Computed values

According to RPBE//r²SCAN+rVV10, the reaction imidazole → N2C3H3* + H* (by N-H scission) on bare Mo(110) surface (slab cell with a surface area of 1.12 nm²) (remark: r2SCAN+rVV10 missed its lab check on barriers) has an activation barrier (from the adsorbed state) of 0.90 eV and a transition-state energy (relative to the separated reactants) of -0.02 eV.
At the transition-state theory on HSE06-D3(BJ)//r²SCAN+rVV10 level, the reaction N-H* + WF6 → N-WF5* + HF on amorphous Si$_{3}$N$_{4}$ with 4.3 NH$_{2}$ and 4.3 NH per 100 Å² of surface (surface cell area 1.16 nm², p = 10 Pa) (remark: r2SCAN+rVV10 missed its lab check on sticking probabilities; its edge-sharing tetrahedra may be unusually reactive; one patch of a glass that a learned potential made; the adsorbed molecule has a nearly broken bond; the saddle may be that of another motion; the slab has a lower form) shows a log10 of the net rate per site in s⁻¹, ignoring competing reactions (150 °C) of 4.2, a log10 of the net rate per site in s⁻¹, ignoring competing reactions (250 °C) of 4.1, a log10 of the net rate per site in s⁻¹, ignoring competing reactions (350 °C) of 4.1 and a log10 of the net rate per site in s⁻¹, ignoring competing reactions (450 °C) of 4.0.
According to HISS, an O vacancy holding two H in amorphous In-Ga-Zn oxide (In:Ga:Zn = 1:2:1) (mean over sites, Fermi level at the conduction band minimum, against ½O2 and ½H2) (remark: a learned potential made the glass; not checked against measurements) has a formation energy (charge +2) of 3.63 eV and a formation energy (charge 0) of 3.97 eV.
At the rev-vdW-DF2 level, the reaction RhCp(CO)2* → Rh(cyclo[CCHCHCHCH])(CO)2* + H* on Rh(111) precovered with 10.2 O per nm² (lateral cell area: 1.57 nm²) (remark: this method missed its lab check on clean surfaces' barriers) shows an activation barrier from the adsorbed reactant of 1.70 eV, an energy of the transition state relative to the gas-phase reactant of -0.58 eV and an energy of the transition state less that on the clean surface, both relative to the gas of 2.06 eV.